Computed values

Formula & Space group & Case & Theory & Remark & Result \\
\hline
Cu2ZnPbSe4 & I-4 & - & PET-OMAD-S (machine-learned potential) & - & energy of formation -0.29 eV per atom \\
SrPdH6 & R-3m & - & DFT-HSE06 & - & lowest optical phonon at the zone centre (negative if imaginary) 86.06 cm⁻¹ \\
NiGe & P213 & on the lattice of NiSi & HSE12s & - & calculated band gap 0.00 eV \\
AuPd2In & P4/mmm & - & DFT (LDA) & doubtful: it includes the strain energy of another functional's geometry & energy of formation -0.44 eV per atom \\